HSE06 predicts that Va_Ti^{×} in WTi2SnS8 (space group C2/m) (36-atom supercell, referenced to the pure elements) (remark: doubtful: it includes the strain energy of another functional's geometry) has an energy of formation of 5.9 eV.
HISS predicts that the (100) surface of Be2SnSiP4 (space group I-4) (5.2 Å thick layer) has a calculated energy gap of 0.9 eV.